First-principles data

PBE predicts that a (010)-oriented surface of PbHfS3 in Pnma, #62 (slab thickness = 3.8 Å) has an ionization potential of 6.41 eV.

HSE06 gives the (110) surface of AlSb in F-43m (8.7 Å film) an ionization potential of 5.32 eV. Experiment gives it an ionisation energy of 5.22 eV (single crystal, (110) face, 2e+17 carriers per cm³, 300 K, p-type, photoemission threshold).